According to TASK, the (110) surface plane of Rh-Pt compound RhPt3 (P4/mmm, No. 123) (thickness t = 3.9 Å) has a work function of 5.47 eV.

At the rev-vdW-DF2 level, the (001) surface plane of tantalum molybdenum boride (TaMoB) (Cmcm, No. 63) (thickness t = 4.7 Å) shows a work function of 4.36 eV.